Crystal & System & Method & Remark & Result \\
\hline
an O vacancy with added 2 H near the interface of SiO2 on Si0.75Ge0.25(001) strained to Si & 0.3 Å into the Si0.75Ge0.25 from interface 1 & HISS & one site in one model; shallow levels aren't counted & thermodynamically stable charge state for all Fermi levels in the Si$_{0.75}$Ge$_{0.25}$ gap 0.00 e \\
ferroelectric orthorhombic HfO$_{2}$ & substitutional scandium impurity at the hafnium site, charge +1, spin 1, about C1 symmetry, nucleus: Sc with 7 O at 2.08 to 2.28 Å, part of the defect, 2.15 Å from the atom with the most spin & DD-PBE0 on HSE06 geometries & transition-metal guests' couplings missed their lab check; a lower, rearranged state exists; the electron may be partly the host's own & isotropic ⁴⁵Sc hyperfine coupling constant A$_{iso}$ -11.3 MHz; anisotropic hyperfine constant b of ⁴⁵Sc (A∥ = a + 2b) 0.38 MHz \\